DFT results

| Formula | Case | Method | Remark | Infrared intensity (per cell, field normal to the surface) [km/mol] |
|---|---|---|---|---|
| SiO2(101) (α-cristobalite, 4.9 single silanols/nm²) | band of the Hf-Cl stretch of Cl bonded to Hf (one mode per cell) at the reacting site after the step Hf-O-H* + HfCl4 → Hf-O-HfCl3* + HCl (earlier: HfCl4 binds at O-H and loses Cl as HCl, then H2O replaces the grafted group's Cl with OH, releasing HCl (three times)), supercell cross-section 1.6 nm² | PBEsol | not checked against measurements; the product may have lower forms; less sure, as it couples to atoms that were held | 0.5 |